Computed values

## Cu2Ti3O8 (C2/m), start: r²SCAN
spin-polarised G0W0@r²SCAN (with r²SCAN+U's spin-orbit coupling added) results
QP gap Eg (G0W0/r2SCAN, with spin-orbit interaction): 2.39 eV
energy separation between spin-up and spin-down conduction band minima from single-shot GW on r2SCAN with SOC: 0.00 eV
spin-orbit-corrected offset of the lowest empty d level above EC in single-shot GW starting from r2SCAN: 0.00 eV

## FeRhO3 (R3c), start: r²SCAN
spin-polarised G0W0@r²SCAN (with r²SCAN+U's spin-orbit coupling added) results
QP gap Eg (G0W0/r2SCAN, with spin-orbit interaction): 1.84 eV
energy separation between spin-up and spin-down conduction band minima from single-shot GW on r2SCAN with SOC: 0.00 eV
spin-orbit-corrected offset of the lowest empty d level above EC in single-shot GW starting from r2SCAN: 0.00 eV

## VO (vanadium(II) oxide) (Pmmn), start: r²SCAN
spin-polarised G0W0@r²SCAN (with PBEsol+U's spin-orbit coupling added) results
QP gap Eg (G0W0/r2SCAN, with spin-orbit interaction): 2.39 eV
energy separation between spin-up and spin-down conduction band minima from single-shot GW on r2SCAN with SOC: 0.00 eV
spin-orbit-corrected offset of the lowest empty d level above EC in single-shot GW starting from r2SCAN: 0.00 eV

## titanium vanadium oxide TiVO3 (R-3), start: r²SCAN
spin-polarised G0W0@r²SCAN (with PBEsol+U's spin-orbit coupling added) results
QP gap Eg (G0W0/r2SCAN, with spin-orbit interaction): 0.89 eV
energy separation between spin-up and spin-down conduction band minima from single-shot GW on r2SCAN with SOC: 0.00 eV
spin-orbit-corrected offset of the lowest empty d level above EC in single-shot GW starting from r2SCAN: 0.00 eV